Within r2SCAN+rVV10, trigonal Cs$_3$Ca$_2$InCl$_9$ (#164) is found to have an average net Bader charge per Cs atom of 0.89 e, an average net Bader charge per Ca atom of 1.58 e, an average net Bader charge per In atom of 1.31 e and an average net Bader charge per Cl atom of -0.79 e.

triclinic Eu(H$_2$PO$_4$)$_2$·H$_2$O (#2) was studied in HSE, where its calculated E$_g$ (direct) equals 2.66 eV.

cubic Ta$_3$Zn$_3$N (#227) was studied in r²SCAN, where its ΔE$_f$ equals -0.55 eV per atom.

cubic Mn$_3$GaC (#221) was studied in r²SCAN, where its volume dependence of the magnetic moment, ∂ln m/∂ln V equals 0.86 and its bulk modulus equals 115 GPa.